Relaxed structures from a DFT study of Si on Hf's site next to Sr on Hf's site in HfO2 (P21/c)

They can include metastable forms and reference structures, such as a clean host or a free molecule. Learned potentials proposed many of the starting structures, and made any amorphous part.

A periodic cell (Hf46O96SiSr, charge -2), relaxed in HSE06:
144
Lattice="-4.2463 10.3485 -5.2284 4.2463 10.3485 5.2284 11.134 -5.1742 -5.2284" pbc="T T T"
O 6.734 3.881 -7.766
O 5.729 6.206 -7.768
O 8.047 6.957 -7.636
O 6.502 9.245 -7.599
O 8.556 1.682 -7.035
O 3.263 6.966 -6.977
Hf 5.124 2.811 -6.774
Hf 5.103 7.957 -6.767
Hf -0.043 7.97 -6.745
Hf 7.245 5.445 -6.445
Hf 7.396 0.187 -6.29
Hf 2.201 5.402 -6.294
Hf 2.229 10.579 -6.321
Hf 7.305 10.606 -6.268
O 9.076 4.393 -6.13
O 9.169 -0.927 -5.955
O 3.919 4.308 -6.02
O -1.232 9.463 -6.004
O 3.895 9.466 -5.999
O 8.991 9.666 -5.953
O 10.769 -4.064 -5.48
O 5.814 1.325 -5.357
O 0.642 11.679 -5.379
O 10.931 1.202 -5.343
O 0.637 6.519 -5.327
O 5.781 6.524 -5.277
O 5.72 11.72 -5.332
O 10.895 11.691 -5.338
O 6.256 3.868 -5.165
O 11.074 6.336 -5.195
O 1.1 9.033 -5.099
O 6.223 9.033 -5.059
O 8.208 6.259 -4.69
O -2.148 11.436 -4.582
O 2.962 11.249 -4.45
O 8.121 0.846 -4.403
O 2.954 6.041 -4.401
O 8.036 11.275 -4.343
Hf 4.682 4.965 -4.157
Hf 9.804 4.993 -4.198
Hf -0.433 10.127 -4.161
Hf 9.834 -0.277 -4.058
Hf 4.66 10.145 -4.142
Hf 9.784 10.16 -4.145
Hf 9.782 15.333 -4.138
Si -2.834 12.795 -3.902
Hf 12.03 2.346 -3.706
Hf 6.915 2.371 -3.736
Hf 12.053 7.54 -3.694
Hf 1.768 7.552 -3.704
Hf 6.92 7.565 -3.719
Hf 1.756 12.735 -3.692
Hf 12.026 12.718 -3.721
Hf 6.878 12.752 -3.678
O -1.595 13.794 -3.635
O 8.573 3.527 -3.45
O 8.56 -1.729 -3.401
O 3.506 3.455 -3.441
O 3.484 8.649 -3.395
O -1.639 8.67 -3.412
O 8.623 8.67 -3.384
O 3.511 13.802 -3.407
O 8.607 13.808 -3.39
O 5.344 1.268 -2.761
O 10.423 1.342 -2.764
O 0.321 11.476 -2.79
O 0.221 6.42 -2.725
O 5.338 6.434 -2.723
O 10.429 6.45 -2.718
O 5.332 11.603 -2.715
O 10.481 11.607 -2.716
O 5.27 16.772 -2.727
O 0.787 14.336 -2.598
O 5.759 -1.241 -2.484
O 5.821 3.921 -2.547
O 10.91 3.947 -2.524
O 0.693 9.03 -2.488
O 5.813 9.089 -2.485
O 5.798 14.281 -2.469
O 0.69 3.894 -2.394
O 10.96 9.076 -2.428
O 2.546 1.688 -1.865
O 7.681 6.831 -1.886
O 7.647 1.722 -1.849
O 12.735 1.745 -1.821
O 2.535 6.883 -1.823
O 12.769 6.852 -1.82
O 2.547 12.048 -1.822
O 7.643 12.081 -1.774
O 2.504 17.208 -1.817
Hf 4.248 2.793 -1.56
Hf 9.361 2.821 -1.555
Hf -0.874 2.704 -1.471
Hf -0.893 7.971 -1.527
Hf 4.268 7.973 -1.533
Hf 9.38 7.975 -1.527
Hf 4.231 13.154 -1.511
Sr -1.06 12.99 -1.437
Hf 1.292 0.211 -1.126
Hf 1.409 5.406 -1.101
Hf 6.466 5.38 -1.111
Hf 11.561 5.379 -1.086
Hf 1.381 10.549 -1.095
Hf 6.476 10.568 -1.091
Hf 1.293 15.683 -1.081
O 3.12 4.337 -0.865
O 13.224 4.235 -0.784
O 8.166 4.295 -0.805
O 3.067 9.435 -0.788
O 8.176 9.452 -0.781
O 3.044 14.63 -0.768
O 4.899 6.5 -0.117
O 9.976 6.508 -0.11
O 4.924 11.678 -0.125
O 5.401 3.829 0.057
O 10.468 3.856 0.116
O 0.197 8.924 0.1
O 5.388 9.003 0.11
O 10.497 9.016 0.143
O 0.254 19.339 0.098
O 5.35 14.203 0.159
O 0.306 14.26 0.244
O 0.382 3.426 0.385
O 2.111 6.041 0.794
O 12.264 6.039 0.795
O 7.199 6.06 0.772
O 7.219 11.221 0.794
O 2.212 11.282 0.775
O 2.108 16.419 0.802
Hf 3.864 4.964 1.075
Hf 8.902 4.959 1.088
Hf 3.814 10.119 1.08
Hf 8.923 10.125 1.093
Hf 3.772 15.294 1.126
Hf 6.015 7.534 1.543
Hf 11.114 7.532 1.549
Hf 6.039 12.716 1.521
O 7.714 8.646 1.832
O 2.594 8.656 1.814
O 2.642 13.801 1.874
O 4.419 6.453 2.501
O 4.486 11.6 2.471
O 4.914 9.084 2.715
Hf 3.326 7.979 3.71

A periodic cell (Hf46O96SiSr, charge -2), relaxed in DD-r2SCAN (22% exact exchange):
144
Lattice="-4.2408 10.328 -5.2028 4.2408 10.328 5.2028 11.0645 -5.164 -5.2028" pbc="T T T"
O 6.686 3.873 -7.732
O 5.671 6.183 -7.728
O 7.969 6.959 -7.599
O 6.462 9.229 -7.574
O 8.484 1.698 -6.984
O 3.223 6.969 -6.926
Hf 5.083 2.799 -6.74
Hf -0.055 7.949 -6.712
Hf 5.069 7.937 -6.739
Hf 7.195 5.429 -6.416
Hf 7.345 0.182 -6.261
Hf 2.177 5.388 -6.265
Hf 2.202 10.552 -6.291
Hf 7.254 10.582 -6.242
O 9.032 4.402 -6.119
O 3.898 4.314 -6.006
O -1.227 9.459 -5.992
O 3.879 9.464 -5.989
O 8.957 9.679 -5.951
O 9.124 -0.906 -5.944
O 10.703 -4.047 -5.44
O 10.859 1.209 -5.313
O 5.766 1.322 -5.326
O 0.616 6.505 -5.296
O 0.622 11.656 -5.348
O 5.675 11.697 -5.303
O 10.826 11.673 -5.305
O 11.008 6.327 -5.166
O 5.736 6.511 -5.249
O 6.222 3.858 -5.144
O 1.091 9.012 -5.08
O 6.191 9.011 -5.045
O 8.153 6.238 -4.663
O -2.157 11.395 -4.547
O 8.059 0.828 -4.366
O 2.916 6.007 -4.362
O 2.926 11.205 -4.412
O 7.968 11.222 -4.301
Hf 9.75 4.985 -4.177
Hf 4.651 4.956 -4.136
Hf -0.439 10.109 -4.141
Hf 4.632 10.124 -4.123
Hf 9.73 10.143 -4.125
Hf 9.724 15.3 -4.119
Hf 9.78 -0.271 -4.042
Si -2.828 12.766 -3.89
Hf 11.963 2.347 -3.688
Hf 6.871 2.368 -3.718
Hf 1.751 7.538 -3.686
Hf 11.988 7.528 -3.676
Hf 6.876 7.552 -3.702
Hf 1.737 12.71 -3.672
Hf 6.835 12.726 -3.662
Hf 11.959 12.694 -3.704
O -1.575 13.739 -3.638
O 8.53 -1.747 -3.404
O 3.498 3.426 -3.442
O 8.536 3.505 -3.45
O -1.626 8.635 -3.412
O 3.475 8.608 -3.398
O 8.589 8.632 -3.389
O 3.498 13.757 -3.406
O 8.573 13.754 -3.394
O 0.308 11.449 -2.771
O 5.308 1.262 -2.743
O 10.362 1.337 -2.746
O 0.208 6.405 -2.706
O 5.302 6.417 -2.706
O 10.369 6.433 -2.701
O 5.295 11.576 -2.698
O 10.419 11.579 -2.698
O 5.238 16.734 -2.708
O 0.78 14.305 -2.584
O 5.736 -1.239 -2.478
O 5.795 3.914 -2.537
O 10.86 3.94 -2.52
O 0.692 9.012 -2.482
O 5.787 9.071 -2.48
O 5.773 14.253 -2.465
O 0.692 3.887 -2.392
O 10.909 9.059 -2.424
O 7.63 6.833 -1.864
O 2.519 1.704 -1.84
O 7.596 1.736 -1.824
O 12.653 1.769 -1.792
O 2.505 6.885 -1.794
O 12.692 6.86 -1.792
O 2.519 12.04 -1.796
O 2.479 17.188 -1.793
O 7.589 12.076 -1.748
Hf 4.228 2.784 -1.55
Hf -0.868 2.697 -1.464
Hf 9.316 2.812 -1.547
Hf -0.886 7.95 -1.52
Hf 4.246 7.951 -1.526
Hf 9.335 7.956 -1.521
Hf 4.21 13.124 -1.504
Sr -1.07 12.956 -1.423
Hf 1.286 0.207 -1.121
Hf 1.398 5.387 -1.092
Hf 6.432 5.364 -1.105
Hf 11.503 5.366 -1.083
Hf 1.371 10.523 -1.09
Hf 6.443 10.541 -1.088
Hf 1.285 15.647 -1.075
O 3.121 4.347 -0.877
O 13.176 4.248 -0.802
O 8.14 4.303 -0.817
O 3.071 9.436 -0.804
O 8.151 9.451 -0.797
O 3.043 14.618 -0.78
O 4.872 6.488 -0.111
O 9.924 6.497 -0.106
O 4.896 11.655 -0.12
O 5.384 3.819 0.055
O 10.427 3.844 0.108
O 0.209 8.91 0.093
O 5.375 8.98 0.102
O 10.457 8.995 0.136
O 0.263 19.301 0.091
O 0.314 14.229 0.238
O 5.336 14.171 0.15
O 0.4 3.426 0.367
O 2.089 6.001 0.813
O 7.158 6.029 0.784
O 12.193 6.003 0.807
O 2.196 11.237 0.792
O 7.175 11.176 0.807
O 2.092 16.368 0.816
Hf 3.851 4.954 1.075
Hf 8.868 4.95 1.083
Hf 3.808 10.1 1.074
Hf 8.889 10.107 1.087
Hf 3.765 15.266 1.119
Hf 5.993 7.52 1.536
Hf 11.068 7.519 1.542
Hf 6.016 12.694 1.513
O 2.608 8.614 1.784
O 7.7 8.608 1.806
O 2.652 13.755 1.848
O 4.403 6.435 2.495
O 4.469 11.574 2.465
O 4.909 9.066 2.697
Hf 3.328 7.959 3.691

A periodic cell (Hf46O96SiSr, charge -2), relaxed in r2SCAN:
144
Lattice="-4.2421 10.3633 -5.2226 4.2421 10.3633 5.2226 11.0983 -5.1817 -5.2226" pbc="T T T"
O 6.717 3.889 -7.76
O 5.694 6.209 -7.763
O 8.004 6.98 -7.621
O 6.495 9.258 -7.602
O 8.516 1.704 -7.007
O 3.243 6.992 -6.952
Hf 5.106 2.814 -6.765
Hf 5.093 7.968 -6.763
Hf -0.044 7.981 -6.736
Hf 7.219 5.451 -6.441
Hf 7.369 0.188 -6.287
Hf 2.189 5.411 -6.291
Hf 2.217 10.594 -6.317
Hf 7.28 10.623 -6.266
O 9.062 4.417 -6.144
O 9.151 -0.909 -5.969
O 3.915 4.331 -6.033
O -1.221 9.491 -6.019
O 3.895 9.496 -6.014
O 8.986 9.713 -5.973
O 10.733 -4.061 -5.461
O 0.63 11.698 -5.37
O 10.889 1.213 -5.335
O 5.784 1.328 -5.349
O 0.622 6.529 -5.319
O 5.754 6.533 -5.272
O 5.692 11.738 -5.324
O 10.855 11.713 -5.328
O 6.247 3.87 -5.162
O 11.041 6.346 -5.187
O 1.105 9.043 -5.096
O 6.216 9.04 -5.063
O 8.179 6.256 -4.676
O -2.154 11.429 -4.562
O 8.085 0.829 -4.379
O 2.932 6.028 -4.377
O 2.942 11.244 -4.426
O 7.994 11.26 -4.314
Hf 4.67 4.969 -4.151
Hf 9.781 4.997 -4.192
Hf -0.432 10.137 -4.156
Hf 9.809 -0.276 -4.057
Hf 4.651 10.154 -4.137
Hf 9.76 10.174 -4.138
Hf 9.755 15.35 -4.133
Si -2.83 12.806 -3.903
Hf 11.995 2.347 -3.704
Hf 6.892 2.372 -3.734
Hf 12.02 7.549 -3.691
Hf 1.759 7.559 -3.702
Hf 6.897 7.572 -3.717
Hf 1.746 12.749 -3.69
Hf 11.99 12.734 -3.72
Hf 6.854 12.765 -3.678
O -1.572 13.788 -3.65
O 3.51 3.437 -3.458
O 8.56 3.515 -3.467
O 8.553 -1.754 -3.419
O 3.487 8.638 -3.413
O -1.625 8.664 -3.427
O 8.614 8.66 -3.405
O 3.51 13.803 -3.422
O 8.595 13.802 -3.409
O 5.321 1.266 -2.756
O 10.387 1.34 -2.759
O 0.311 11.489 -2.784
O 0.21 6.427 -2.718
O 5.314 6.438 -2.719
O 10.393 6.456 -2.714
O 5.307 11.615 -2.71
O 10.444 11.62 -2.711
O 5.25 16.791 -2.72
O 0.791 14.354 -2.591
O 5.756 -1.242 -2.484
O 5.816 3.928 -2.545
O 10.892 3.955 -2.527
O 0.702 9.044 -2.488
O 5.808 9.103 -2.488
O 5.793 14.302 -2.472
O 0.699 3.902 -2.399
O 10.941 9.092 -2.431
O 7.649 6.86 -1.866
O 2.529 1.711 -1.844
O 7.618 1.743 -1.829
O 12.686 1.775 -1.797
O 2.517 6.909 -1.8
O 12.725 6.884 -1.797
O 2.528 12.083 -1.8
O 7.61 12.118 -1.751
O 2.489 17.247 -1.797
Hf 4.242 2.798 -1.555
Hf 9.343 2.825 -1.552
Hf -0.866 2.71 -1.466
Hf -0.885 7.982 -1.523
Hf 4.262 7.984 -1.53
Hf 9.36 7.988 -1.524
Hf 4.224 13.174 -1.508
Sr -1.064 13.005 -1.428
Hf 1.289 0.212 -1.127
Hf 1.402 5.412 -1.099
Hf 6.447 5.387 -1.111
Hf 11.529 5.389 -1.089
Hf 1.378 10.562 -1.096
Hf 6.457 10.583 -1.093
Hf 1.288 15.705 -1.08
O 3.126 4.36 -0.882
O 8.159 4.319 -0.824
O 13.206 4.264 -0.809
O 3.079 9.469 -0.809
O 8.17 9.486 -0.803
O 3.05 14.67 -0.786
O 4.879 6.51 -0.113
O 9.942 6.52 -0.108
O 4.904 11.696 -0.122
O 5.4 3.831 0.057
O 10.455 3.856 0.11
O 0.213 8.938 0.097
O 5.392 9.01 0.105
O 10.483 9.025 0.139
O 0.267 19.366 0.093
O 5.351 14.22 0.153
O 0.318 14.276 0.241
O 0.394 3.436 0.369
O 2.094 6.021 0.817
O 7.174 6.047 0.79
O 12.221 6.024 0.811
O 7.191 11.214 0.813
O 2.202 11.275 0.799
O 2.097 16.424 0.823
Hf 3.862 4.967 1.079
Hf 8.888 4.962 1.089
Hf 3.816 10.129 1.08
Hf 8.909 10.137 1.093
Hf 3.773 15.314 1.126
Hf 6.003 7.54 1.54
Hf 11.09 7.539 1.545
Hf 6.025 12.732 1.517
O 2.61 8.642 1.788
O 7.714 8.635 1.809
O 2.654 13.801 1.853
O 4.405 6.456 2.503
O 4.472 11.613 2.473
O 4.92 9.097 2.709
Hf 3.331 7.991 3.707
